Simulation summary

We ran CCSD(T)//ωB97X-D3(BJ) on the gas-phase EI fragmentation SnOBr + e⁻ → [SnO]⁺ + Br + 2e⁻ (remark: not checked against measurements) and found that its thermochemical threshold energy at 0 K is 10.92 eV.
When the gas-phase dissociative electron attachment e⁻ + InMe2(NSi2H6) → InMe2⁻ + NSi2H6 is calculated with CCSD(T)//ωB97X-D3(BJ) (remark: not checked against measurements), the thermochemical threshold energy at 0 K is 2.51 eV.
We ran PBE0-D3(BJ)//ωB97X-D3(BJ) on the gas-phase dissociative ionization e⁻ + Si(CH2Ph)Cl3 → SiCl3 + CH2Ph⁺ + 2 e⁻ (remark: not checked against measurements) and found that its thermochemical threshold energy at 0 K is 10.58 eV.
When the dissociative (e,2e) ionization of gas-phase As(SiH3)3 to SiH3⁺ and neutral As(SiH3)2 is calculated with CCSD(T)//ωB97X-D3(BJ) (remark: not checked against measurements), the thermochemical threshold energy at 0 K is 10.94 eV.
When the gas-phase dissociative ionization e⁻ + YI → Y⁺ + I + 2 e⁻ is calculated with PBE0-D3(BJ)//ωB97X-D3(BJ) (remark: not checked against measurements; includes a large, rough spin-orbit shift; a ground state's spin is unsure), the thermochemical threshold energy at 0 K is 9.85 eV.
When the gas-phase ion-pair formation e⁻ + SiH2(OtBu) → SiH(OtBu)⁺ + H⁻ + e⁻ is calculated with CCSD(T)//ωB97X-D3(BJ) (remark: not checked against measurements), the thermochemical threshold energy at 0 K is 9.68 eV.
We ran PBE0-D3(BJ)//ωB97X-D3(BJ) on the gas-phase EI fragmentation TeI3 + e⁻ → [TeI2]⁺ + I + 2e⁻ (remark: not checked against measurements) and found that its thermochemical threshold energy at 0 K is 8.90 eV.
We ran PBE0-D3(BJ)//ωB97X-D3(BJ) on the gas-phase dissociative ionization e⁻ + SiMe2(OSiMe3)2 → (CH3)3SiOSi(CH3)OSi(CH3)3⁺ + CH3 + 2 e⁻ (parent molecule: octamethyltrisiloxane) (remark: not checked against measurements) and found that its thermochemical threshold energy at 0 K is 9.45 eV.
When the gas-phase ion-pair formation e⁻ + HNEt2 → CH3CH2NHCH2CH2⁺ (rearranged) + H⁻ + e⁻ (parent molecule: diethylamine) is calculated with r²SCAN-D4//ωB97X-D3(BJ) (remark: not checked against measurements), the thermochemical threshold energy at 0 K is 8.28 eV.
We ran CCSD(T)//ωB97X-D3(BJ) on the gas-phase dissociative electron attachment e⁻ + nPr → C2H5 + CH2⁻ (parent molecule: propyl radical) (remark: not checked against measurements) and found that its thermochemical threshold energy at 0 K is 3.51 eV.
We ran ωB97M-V//ωB97X-D3(BJ) on the gas-phase dissociative electron attachment e⁻ + AuMe(C2H4) → Au(C2H4)⁻ (as loosely held pieces) + CH3 (remark: not checked against measurements; unsure, as CCSD(T) disagrees) and found that its thermochemical threshold energy at 0 K is 1.68 eV.
When the gas-phase dissociative electron attachment e⁻ + MoOCl(OMe) → MoCl(OMe)⁻ + O is calculated with ωB97M-V//ωB97X-D3(BJ) (remark: not checked against measurements), the thermochemical threshold energy at 0 K is 5.20 eV.
When the gas-phase ion-pair formation e⁻ + NEtMe2 → CH2NMe2⁺ + CH3⁻ + e⁻ (parent molecule: ethyldimethylamine) is calculated with PBE0-D3(BJ)//ωB97X-D3(BJ) (remark: not checked against measurements), the thermochemical threshold energy at 0 K is 8.99 eV.
We ran r²SCAN-D4//ωB97X-D3(BJ) on the gas-phase DEA channel ZnCl2(thf) + e⁻ → ZnCl2⁻ + THF (thf: tetrahydrofuran) (remark: not checked against measurements) and found that its thermochemical threshold energy at 0 K is -0.41 eV.
When the gas-phase DEA channel In(AsH3) + e⁻ → In⁻ + AsH3 is calculated with r²SCAN-D4//ωB97X-D3(BJ) (remark: not checked against measurements; an atom's spin-orbit lowering may be too small), the thermochemical threshold energy at 0 K is -0.33 eV.
When the electron-induced loss of a singly charged sulfur cation from gas-phase H2CS leaving neutral CH2 and 2 free electrons is calculated with PBE0-D3(BJ)//ωB97X-D3(BJ) (remark: not checked against measurements), the thermochemical threshold energy at 0 K is 15.87 eV.
We ran B2GP-PLYP-D3(BJ)//ωB97X-D3(BJ) on the electron-induced loss of a singly charged chlorine cation from gas-phase ZrCl3(NSi2H6) leaving neutral ZrCl2(NSi2H6) and 2 free electrons (remark: not checked against measurements) and found that its thermochemical threshold energy at 0 K is 17.95 eV.
When the gas-phase ion-pair formation e⁻ + CuCl(NCMe) → Cu(NCMe)⁺ + Cl⁻ + e⁻ (NCMe: acetonitrile) is calculated with PBE0-D3(BJ)//ωB97X-D3(BJ) (remark: not checked against measurements), the thermochemical threshold energy at 0 K is 7.10 eV.
We ran r²SCAN-D4//ωB97X-D3(BJ) on the gas-phase dissociative electron attachment e⁻ + Si(NMe2)3(OMe) → Si(NMe2)2(OMe)⁻ + NMe2 (remark: not checked against measurements) and found that its thermochemical threshold energy at 0 K is 2.97 eV.
We ran ωB97M-V//ωB97X-D3(BJ) on the gas-phase dissociative ionization e⁻ + Zr(NHMe)4 → Zr(NHMe)3 + NHMe⁺ (rearranged) + 2 e⁻ (remark: not checked against measurements) and found that its thermochemical threshold energy at 0 K is 9.89 eV.
When the gas-phase dissociative ionization e⁻ + SnMe(OH)2 → SnMe(OH) + OH⁺ + 2 e⁻ is calculated with PBE0-D3(BJ)//ωB97X-D3(BJ) (remark: not checked against measurements), the thermochemical threshold energy at 0 K is 15.36 eV.
We ran PBE0-D3(BJ)//ωB97X-D3(BJ) on the gas-phase dissociative ionization e⁻ + GaCl2(dmae) → GaCl(dmae) + Cl⁺ + 2 e⁻ (dmae: 2-dimethylaminoethoxo) (remark: not checked against measurements) and found that its thermochemical threshold energy at 0 K is 17.46 eV.
We ran r²SCAN-D4//ωB97X-D3(BJ) on the gas-phase dissociative electron attachment e⁻ + SnH2(vinyl) → SnH(vinyl) + H⁻ (remark: not checked against measurements) and found that its thermochemical threshold energy at 0 K is 1.36 eV.
When the gas-phase dissociative ionization e⁻ + Sb(SiH3) → Sb + SiH3⁺ + 2 e⁻ is calculated with r²SCAN-D4//ωB97X-D3(BJ) (remark: not checked against measurements), the thermochemical threshold energy at 0 K is 10.50 eV.